Computed values

At the DFT (r2SCAN) level, Br$_2$NaRb (P4/nmm) shows a maximum zone-centre vibrational frequency of the computational cell of 211.7 1/cm. According to hybrid DFT (HSE06), N$_2$OSi$_2$ (Cmc2$_1$) (-3% biaxial strain in the (010) plane) has a calculated E$_{gap}$ of 7.2 eV. According to rVV10, Br$_3$ClSb$_4$Se$_4$ (Cm) (remark: without LO-TO splitting) has a highest-frequency Γ mode without LO–TO splitting of 210 1/cm. At the DFT (PBEsol) level, ZnCd2Hg3Te6 (P3m1) (remark: without LO-TO splitting) shows a highest-frequency Γ mode without LO–TO splitting of 176 1/cm. According to DFT (r2SCAN), Mg2Hg2STe3 (Pmm2) has a minimum optical phonon frequency ω$_{min}$ at the Γ point (imaginary modes negative) of 16.97 1/cm. According to DFT (PBEsol), Ag$_2$O$_6$PV (C2/m) (-2% biaxial strain in the (010) plane) has a calculated direct band gap of 1.448 eV. According to DFT (r2SCAN), Ga$_3$N$_5$Sc$_2$ (Imm2) has a cell volume per atom of 13 Å³ per atom. According to r²SCAN+rVV10, Ga5AlSb5As (P3m1) has a heat of formation of -0.2 eV/atom.